Simulation summary

formula	space group	system	method	WF [eV]
AuCuNi₃Sn₂ (010) surface	Cm, monoclinic	5.9 Å film	HSE06	4.49
SrNi2Ge2	I4/mmm	(101) surface, 7.6 Å film	vdW-DF2	4.41
Co₂Ag₃Cu (11-20) surface	P3m1, trigonal	6.7 Å film	HSE06	4.10
La₃In₂Ge	-	(10-10) slab, about 9 Å thick (on the ordered crystal's own axes)	MS-PBEl	2.94
Ca₄Ga₂Al (10-11) surface	R-3m, rhombohedral	4.4 Å film	PBEsol	2.38
SrMoNiP₂ (100) surface	I-4m2, tetragonal	5.8 Å film	HSE06	3.96
TaNb4Se2S2	C2/m	(001) surface, 20.8 Å film	rev-vdW-DF2	4.32
Rh₃Al₄ (10-11) surface	R-3m, rhombohedral	10.7 Å film	r²SCAN	4.17
La₆In₂Al (10-10) surface	P-62m, hexagonal	14.6 Å film	r2SCAN+SOC	2.68
Ti₄AuAsN₂ (11-20) surface	P-6m2, hexagonal	6.1 Å film	PBEsol	3.63
HfTiMoCu (110) surface	P4mm, tetragonal	4.6 Å film	HSE06	4.14
MgZrRh (100) surface	P4/nmm, tetragonal	16.2 Å film	PBEsol	3.94